SnSi11 [P-4m2, tetragonal], biaxially strained by +1% in the (001) plane / r2SCAN / calculated minimum direct band gap: 0.464 eV
CdZnO2 [P-4m2, tetragonal], at the lattice parameters of MgZnO2 / PBE (remark: doubtful: the gap is so narrow that the bands may be crossed or inverted) / calculated minimum direct band gap: 0.045 eV